First-principles data

In2PdZn3Zr2 (P-4m2) was studied in PBEsol+DMFT, where its largest lasting moment of a d shell in the paramagnet equals 0.000 μB, its largest instantaneous moment of a d shell equals 0.719 μB and its mass enhancement of the quasiparticles equals 1.002.
K2PdBr4 (I4/mmm) was studied in PBEsol+DMFT, where its largest lasting moment of a d shell in the paramagnet equals 0.000 μB and its largest instantaneous moment of a d shell equals 0.797 μB.
Within PBEsol+DMFT, C6CrNb2TaV2 (C2) (remark: not the ground state) is found to have a largest lasting moment of a d shell in the paramagnet of 0.776 μB, a largest instantaneous moment of a d shell of 2.062 μB and a mass enhancement of the quasiparticles of 1.408.
Within PBEsol+DMFT, gamma′-Ni3Ti is found to have a largest lasting moment of a d shell in the paramagnet of 0.096 μB, a largest instantaneous moment of a d shell of 1.611 μB and a mass enhancement of the quasiparticles of 1.191.
Within PBEsol+DMFT, RhCuTe4 (P2/m) (+1.6% uniaxial strain along [100]) is found to have a largest lasting moment of a d shell in the paramagnet of 0.027 μB, a largest instantaneous moment of a d shell of 1.145 μB and a mass enhancement of the quasiparticles of 1.021.
Within PBEsol+DMFT, AlNiCu (P4mm) is found to have a largest lasting moment of a d shell in the paramagnet of 0.226 μB, a largest instantaneous moment of a d shell of 1.002 μB and a mass enhancement of the quasiparticles of 1.544.
Bi2Rh (C2/m) was studied in PBEsol+DMFT, where its largest lasting moment of a d shell in the paramagnet equals 0.050 μB, its largest instantaneous moment of a d shell equals 1.129 μB and its mass enhancement of the quasiparticles equals 1.068.
Within PBEsol+DMFT, AlCoIrTi (Pmmm) is found to have a largest lasting moment of a d shell in the paramagnet of 0.550 μB, a largest instantaneous moment of a d shell of 1.563 μB and a mass enhancement of the quasiparticles of 1.806.